Simulation summary

Within r2SCAN+rVV10, SbAsS3 in C2 is found to have a density ρ of 3.86 g/cm³ and an atomisation energy per atom of 3.23 eV atom⁻¹. When SbAsS3 (getchellite, P21/c) is measured, the density is 4.01 g/cm³ (X-ray density from cell).
Within DFT (r2SCAN), Sr2TiTaO6 in I4/m is found to have a density ρ of 6.63 g/cm³, an energy above the convex hull of competing phases of -20 meV atom⁻¹, an atomisation energy per atom of 6.67 eV atom⁻¹ and a density of states at the Fermi level of 0.23 per eV per atom.
Within optB86b-vdW, InGaS3 in R3m is found to have a density ρ of 4.21 g/cm³ and an energy above the convex hull of competing phases of 17 meV atom⁻¹.
Within DFT (r2SCAN), Na2CdSnO4 in P2/m is found to have a density ρ of 5.67 g/cm³, an energy above the convex hull of competing phases of 28 meV atom⁻¹ and an atomisation energy per atom of 3.96 eV atom⁻¹.
Within DFT (r2SCAN), Cs2CdF4 in I4/mmm is found to have a density ρ of 5.10 g/cm³, an energy above the convex hull of competing phases of -8 meV atom⁻¹ and an atomisation energy per atom of 3.63 eV atom⁻¹.
La2Ni2I in Cmcm was studied in r2SCAN+rVV10, where its density ρ equals 6.72 g/cm³, its energy above the convex hull of competing phases equals -68 meV atom⁻¹, its atomisation energy per atom equals 4.72 eV atom⁻¹ and its density of states at the Fermi level equals 0.68 per eV per atom.
Within r2SCAN+rVV10, Tl2HfCl6 in Fm-3m is found to have a density ρ of 5.49 g/cm³, an energy above the convex hull of competing phases of -91 meV atom⁻¹ and an atomisation energy per atom of 3.98 eV atom⁻¹. In experiments on it, the density is 5.25 g/cm³.
Rb6K2O in I4/mmm was studied in r2SCAN+rVV10, where its density ρ equals 1.65 g/cm³ and its atomisation energy per atom equals 1.45 eV atom⁻¹.
SrAg2Bi2 in P4/nmm was studied in DFT (PBE), where its density ρ equals 8.23 g/cm³, its energy above the convex hull of competing phases equals 26 meV atom⁻¹, its atomisation energy per atom equals 2.69 eV atom⁻¹ and its density of states at the Fermi level equals 0.29 per eV per atom.
Within DFT (r2SCAN), RbK3BH4 in P-4m2 is found to have a density ρ of 1.15 g/cm³, an energy above the convex hull of competing phases of 19 meV atom⁻¹, an atomisation energy per atom of 2.38 eV atom⁻¹ and a density of states at the Fermi level of 0.28 per eV per atom.
Al3BS6 in C2 was studied in DFT (r2SCAN), where its density ρ equals 2.42 g/cm³ and its atomisation energy per atom equals 4.44 eV atom⁻¹.
Within DFT (r2SCAN), TiReTc2 in I4/mmm is found to have a density ρ of 12.22 g/cm³, an energy above the convex hull of competing phases of 30 meV atom⁻¹, an atomisation energy per atom of 6.51 eV atom⁻¹ and a density of states at the Fermi level of 0.72 per eV per atom.